{"compound": "ScCaBO4", "space_group": "P2_1/m, no. 11", "method": "r²SCAN", "electron density-of-states effective mass [m_0]": 2.1, "electron effective density of states (Nc) at 300 K [cm^-3]": 7.5e+19, "ΔE to next CB [eV]": 1.01, "effective mass (holes) [m_0]": 1.8, "hole DOS effective mass [m_0]": 3.3, "effective density of states at the valence band edge at 300 K [cm^-3]": 1.5e+20}
{"compound": "Rb2ErTmSe4", "space_group": "P2/m", "method": "r2SCAN+rVV10", "electron effective mass along b [m_0]": 0.45, "electron m* at 2° relative to the a axis [m_0]": 0.46, "me* (2° from c*) [m_0]": 0.66}
{"compound": "ZnTi3C", "space_group": "C2/m, no. 12", "method": "r²SCAN", "formation enthalpy [eV per atom]": -0.53}
{"compound": "BiCrO3", "space_group": "R3c", "method": "r2SCAN+U", "me* [m_0]": 0.56}
{"compound": "CrAgRbO4", "space_group": "P31c, no. 159", "method": "r²SCAN", "me* [m_0]": 17.00}
{"compound": "Ga5Ru3La2", "space_group": "Ibam, no. 72", "method": "r²SCAN", "lanthanum 5d occupation number per atom": 2.1, "mean energy of the filled lanthanum 5d states measured from the Fermi level [eV]": -2.37, "lanthanum 4f occupation number per atom": 0.2, "mean energy of the filled lanthanum 4f states measured from the Fermi level [eV]": -1.45, "ruthenium 4d occupation number per atom": 7.4, "mean energy of the filled ruthenium 4d states measured from the Fermi level [eV]": -1.84}
{"compound": "CoRhZnGe", "space_group": "F-43m", "method": "r²SCAN", "formation enthalpy [eV per atom]": -0.27}
{"compound": "Pb3Eu", "space_group": "Pm-3m, no. 221", "method": "r²SCAN", "Eu spin moment magnitude (with SOC) [μB]": 6.86}
{"compound": "Mn2ZnMgO6", "space_group": "R3, no. 146", "method": "r2SCAN+U", "shortest Mn–O distance [Å]": 1.89, "shortest Zn–O distance [Å]": 1.98, "shortest Mg–O distance [Å]": 2.01}
{"compound": "Nd2W3O12", "space_group": "C2/c", "method": "r²SCAN", "⟨V_Bader⟩(Nd) [Å^3]": 16.2, "⟨V_Bader⟩(W) [Å^3]": 10.1, "⟨V_Bader⟩(O) [Å^3]": 15.1}
{"compound": "La4SbTeS2", "space_group": "Imma", "method": "r2SCAN+rVV10", "shortest La–S distance [Å]": 2.95, "shortest La–Sb distance [Å]": 3.20, "shortest La–Te distance [Å]": 3.24}
{"compound": "SnGaCo", "space_group": "F-43m, no. 216", "method": "r²SCAN", "ε′(633 nm)": 3.7, "imaginary relative permittivity (2nk) at 633 nm": 14}